DFT results

The initial uptake of WF6 after the inhibitor bis(dimethylamino)dimethylsilane (100 Pa; a layer with a one-molecule gap in each cell wherever it stays) on bare TiN(100) versus amorphous SiO2 with 4.1 OH per nm² (precursor at 10 Pa) was studied in transition-state theory on rev-vdW-DF2//r²SCAN+rVV10 (no better than guessing on published processes) (remark: this method missed its lab check on sticking probabilities; first steps on ideal surfaces, not a film's selectivity; one patch of a glass that a learned potential made; the slab has a lower form; this approach missed its lab check on selectivity), where its log10 of the uptake rate on TiN(100) over that on SiO2 (250 °C) equals 12.5.